Relaxed structures from a DFT study of Mg on Ga's site next to Sn on Ga's site in Ga2O3 (C2/m); on the Ga site with 6 O at a mean 2.00 Å and the Ga site with 6 O at a mean 2.00 Å

They can include metastable forms, forms that only their symmetry keeps from distorting, and reference structures, such as a clean host or a free molecule. Many lattices were held, and may come from another functional. Learned potentials proposed many of the starting structures, and made any amorphous part.

A supercell with the defect (66 Ga, 1 Mg, 102 O and 1 Sn atoms, charge +1, net moment 1 μB), relaxed in HSE06:
170
Lattice="-3.3507 -4.5598 -11.2842 -1.3888 -12.1593 5.641 -10.8679 6.0797 -5.6454" pbc="T T T"
Ga -13.517 -1.518 -15.263
Ga -13.525 1.513 -15.268
O -13.053 -4.561 -13.495
O -13.046 -1.523 -13.496
O -13.06 1.522 -13.497
Ga -10.176 -3.043 -12.952
Ga -10.165 -0.003 -12.953
O -9.183 -4.56 -12.651
O -9.184 -1.526 -12.653
Ga -13.402 -6.075 -12.334
Ga -13.397 -3.039 -12.339
Ga -13.383 -0.001 -12.342
O -11.513 -6.081 -11.654
O -11.51 -3.043 -11.651
O -11.502 0.005 -11.656
O -5.387 -4.562 -11.643
O -13.577 -7.607 -10.934
O -7.439 -6.087 -10.939
O -13.573 -4.561 -10.933
O -7.438 -3.046 -10.93
O -13.564 -1.517 -10.933
Ga -11.691 -4.556 -10.252
Ga -11.709 -10.653 -10.245
Ga -11.705 -7.604 -10.25
Ga -5.56 -6.089 -10.23
Ga -5.544 -3.047 -10.238
Ga -11.689 -1.51 -10.249
Ga -11.681 1.525 -10.238
O -9.785 -7.597 -9.925
O -3.651 -6.086 -9.903
O -9.778 -4.554 -9.898
O -9.783 -1.508 -9.918
O -9.771 1.521 -9.925
Ga -8.838 -9.134 -9.811
Ga -8.781 -6.079 -9.659
Ga -8.798 -3.023 -9.676
Ga -8.799 0.004 -9.606
O -12.029 -12.165 -9.078
O -12.039 -9.133 -9.099
O -5.92 -7.616 -9.058
O -12.052 -6.078 -9.111
O -5.894 -4.561 -9.076
O -12.043 -3.03 -9.098
O -5.889 -1.534 -9.069
O -12.025 0.005 -9.081
O -12.017 3.046 -9.08
O -8.37 -9.202 -7.952
O -8.286 -6.077 -7.909
O -8.334 -2.962 -7.886
O -8.336 -12.173 -7.824
O -8.323 0.028 -7.844
Ga -5.441 -13.679 -7.3
Ga -5.417 -10.643 -7.303
Ga -11.591 -9.119 -7.321
Ga -5.425 -7.598 -7.28
Ga -11.629 -6.127 -7.337
Ga -5.372 -4.558 -7.325
Ga -11.633 -3.008 -7.325
Ga -5.434 -1.52 -7.297
Ga -11.57 0.01 -7.306
Ga -11.562 3.045 -7.306
O -10.613 -7.613 -7.072
O -10.666 -4.562 -7.05
O -4.442 -12.164 -7.024
O -10.555 -10.626 -7.049
O -4.435 -9.123 -7.021
O -4.425 -6.084 -7.018
O -4.429 -3.027 -7.011
O -10.589 -1.521 -7.018
O -10.577 1.524 -7.014
O -10.577 4.564 -7.016
Ga -8.659 -13.711 -6.695
Sn -8.678 -4.557 -6.687
Ga -2.522 -3.037 -6.689
Ga -8.678 -1.449 -6.679
Ga -8.667 1.549 -6.686
Ga -8.689 -10.735 -6.568
Mg -8.685 -7.598 -6.606
O -6.774 -13.682 -5.998
O -6.779 -10.639 -6.031
O -12.905 -9.128 -6.005
O -6.731 -7.611 -5.968
O -12.915 -6.079 -6.001
O -6.719 -4.537 -6.012
O -6.782 -1.525 -6.003
O -6.775 1.521 -6.006
O -8.823 -9.205 -5.277
O -2.693 -4.561 -5.286
O -8.842 -3.009 -5.266
O -2.692 -1.517 -5.282
O -8.833 0.005 -5.277
O -8.833 3.04 -5.281
O -8.831 -12.196 -5.246
O -8.821 -6.028 -5.221
Ga -6.922 -12.18 -4.572
Ga -6.929 -9.123 -4.606
Ga -13.06 -7.598 -4.598
Ga -6.904 -6.118 -4.565
Ga -6.897 -3.014 -4.568
Ga -6.934 0.01 -4.593
Ga -6.94 3.04 -4.595
O -5.027 -15.203 -4.268
O -5.017 -12.167 -4.274
O -5.018 -9.13 -4.261
O -11.139 -7.6 -4.289
O -5.008 -6.085 -4.258
O -11.159 -4.547 -4.293
O -5.004 -3.035 -4.267
O -11.174 -1.502 -4.269
O -5.027 -0.003 -4.27
O -11.158 1.524 -4.268
Ga -4.035 -13.687 -3.976
Ga -4.031 -10.647 -3.974
Ga -10.159 -9.127 -3.989
Ga -4.027 -7.613 -3.983
Ga -10.193 -6.07 -3.951
Ga -4.022 -4.563 -3.989
Ga -10.204 -3.021 -3.958
Ga -4.022 -1.512 -3.987
Ga -10.17 0.008 -3.977
O -7.254 -4.554 -3.458
O -7.259 -10.651 -3.442
O -7.293 -7.613 -3.422
O -7.276 -1.513 -3.434
O -7.282 1.52 -3.439
O -3.563 -13.676 -2.206
O -3.578 -10.642 -2.199
O -9.714 -9.11 -2.212
O -3.575 -7.61 -2.205
O -9.711 -6.071 -2.196
O -3.564 -4.563 -2.218
O -9.704 -3.038 -2.207
O -3.566 -1.519 -2.215
O -3.572 1.507 -2.212
Ga -6.825 -10.64 -1.665
Ga -6.832 -4.557 -1.679
Ga -6.82 -1.519 -1.658
Ga -6.827 -7.6 -1.65
O -5.837 -12.16 -1.37
O -5.842 -9.12 -1.364
O -5.837 -6.074 -1.374
O -11.967 -4.558 -1.383
O -5.831 -3.044 -1.375
Ga -10.059 -7.597 -1.051
Ga -3.916 -6.088 -1.074
Ga -3.908 -3.038 -1.08
Ga -3.917 -0.009 -1.057
Ga -3.93 -12.161 -1.043
Ga -3.94 -9.124 -1.04
Ga -10.061 -4.556 -1.043
O -2.056 -9.107 -0.354
O -8.172 -7.602 -0.362
O -2.038 -6.077 -0.358
O -8.161 -4.561 -0.372
O -2.033 -3.041 -0.357
O -4.079 -4.558 0.323
O -4.095 -10.637 0.367
O -4.103 -7.587 0.371
O -10.23 -6.085 0.357
Ga -2.19 -4.554 1.045
Ga -2.212 -10.635 1.051
Ga -2.223 -7.589 1.052
O -6.42 -9.119 1.382
O -6.442 -6.104 1.359
Ga -5.435 -10.64 1.659
Ga -5.427 -7.607 1.683
O -2.529 -12.157 2.206
O -2.548 -9.111 2.209
O -2.58 -6.057 2.217
Ga -2.089 -12.158 3.984
